compound; system; theory; remark; result
clean Cu(111) surface; "bis(cyclopentadienyl)dimethylhafnium adsorbed on a full inhibitor layer of acetylacetone (enol) (bound by Hacac → C5H7O2* + ½ H2; 2.7 per nm²), less one molecule per cell,, 1.48 nm² surface unit cell"; optB88-vdW//r2SCAN+rVV10; not checked against measurements; molecular adsorption energy (negative if bound) -1.14 eV
clean Ru(0001) surface; "tricarbonyl(trimethylenemethane)ruthenium adsorbed on a full inhibitor layer of butyltrihydroxysilane (bound by Si(nBu)(OH)3 → SiC4H11O3* + ½ H2; 5.1 per nm²), 1.57 nm² surface unit cell"; transition-state theory on optB88-vdW//r2SCAN+rVV10; "not checked against measurements; with estimated vibrations"; log10[k_des,mol (s⁻¹)] at 150 °C 12.4
methylated amorphous SiO2 (a model of SiOCH), with 2.8 Si-CH3 and 1.4 OH per nm², carrying the product of O-H* + Mo(NMe2)4 → O-Mo(NMe2)3* + HNMe2; reaction Mo(NMe2)3* + H2 → MoH(NMe2)2* + HNMe2, 1.45 nm² surface unit cell; rev-vdW-DF2//r2SCAN+rVV10; "not checked against measurements; one patch of a glass that a learned potential made; the reference surface isn't in its lowest form; the reference surface relaxed to a lower form; the slab may have a lower form"; E_TS relative to the separated reactants 0.99 eV
clean W(110) surface; "Si2Cl6 adsorbed on a full inhibitor layer of butanethiol (bound by BuSH → C4H9S* + ½ H2; 6.1 per nm²), less one molecule per cell,, 1.48 nm² surface unit cell"; transition-state theory on optB88-vdW//r2SCAN+rVV10; "not checked against measurements; the reference layer relaxed to a lower form; with estimated vibrations"; "log10[k_des,mol (s⁻¹)] at 250 °C 11.1; log10[k_des,mol (s⁻¹)] at 400 °C 12.4; log10[k_des,mol (s⁻¹)] at 550 °C 13.2"
amorphous HfO2 with 6.7 OH per nm²; "(cyclopentadienyl)tris(dimethylamido)zirconium adsorbed on a full inhibitor layer of (dimethylamino)trimethylsilane (bound by SiMe3(NMe2) + H* → SiC3H9* + C2H7N; 2.5 per nm²), 1.19 nm² cell, gas at 10 Pa"; transition-state theory on ωB97M-V//r2SCAN+rVV10; "not checked against measurements; one patch of a glass that a learned potential made; with estimated vibrations"; log10(θ) at adsorption-desorption equilibrium for the intact molecule, 250 °C, reactions ignored -7.1
bare TiN(100) slab; bis(acetylacetonato)dioxomolybdenum adsorbed, 1.78 nm² surface unit cell; rev-vdW-DF2//r2SCAN+rVV10; "not checked against measurements; crowded by its periodic images; the adsorbed molecule has a nearly broken bond"; molecular adsorption energy (negative if bound) -4.64 eV
amorphous Si3N4 with F and NH surface densities of 4.3 and 4.3 nm⁻², respectively; reaction F* + Hf(MeCp)2Me(OMe) → OMe* + Hf(MeCp)2MeF (Hf(MeCp)2Me(OMe) = methoxo(methyl)bis(methylcyclopentadienyl)hafnium), 10 Pa gas pressure, 1.16 nm² cell; transition-state theory on rev-vdW-DF2//r2SCAN+rVV10; "this method missed its lab check on sticking probabilities; a higher saddle may lie on the way; its edge-sharing tetrahedra may be unusually reactive; one patch of a glass that a learned potential made; the slab has a lower form"; log10 of the surface reaction rate constant relative to the adsorbed state, k in s⁻¹, T = 250 °C -0.4